Calculated properties

Within ωB97X-D3(BJ), the product complex of the gas-phase protolysis Ta(CH3O)4(OH) + H2O → Ta(CH3O)3(OH)2 + CH3OH (singlet) is found to have a H-O distance (bond that the reaction forms) of 0.97 Å and a H-O Mayer bond order (bond that the reaction forms) of 0.91.

Within ωB97X-D3(BJ), the transition state of the gas-phase reaction MoCp2 + Si(OH)(NH2)3 → MoH(OSi(NH2)3)Cp2 (triplet path; second reactant: a molecular model of a silanol on nitride; surface modeled: silicon nitride) is found to have a H-O distance (breaking bond) of 1.62 Å, a H-O Mayer bond order (breaking bond) of 0.10, a Mo-H distance (forming bond) of 1.67 Å, a Mo-H Mayer bond order (forming bond) of 0.69, a Mo-O distance (forming bond) of 2.75 Å and a Mo-O Mayer bond order (forming bond) of 0.26.

Within ωB97X-D3(BJ), the transition state of the gas-phase silylation Ni(dmap)2 + SiH2Cl2 → Ni(SiHCl2)(dmap) + Hdmap (singlet path; Hdmap: 1-dimethylamino-2-propanol, dmap: 1-dimethylamino-2-propoxide) (remark: spin-contaminated) is found to have a H-O distance (forming bond) of 1.00 Å and a H-O Mayer bond order (forming bond) of 0.80.

the exit-channel complex of the protolysis Hf(CH3O)4(g) + HI(g) → Hf(CH3O)3I(g) + CH3OH(g) (2S+1 = 1) was studied in ωB97X-D3(BJ), where its H-O distance (bond that the reaction forms) equals 0.97 Å and its H-O Mayer bond order (bond that the reaction forms) equals 0.93.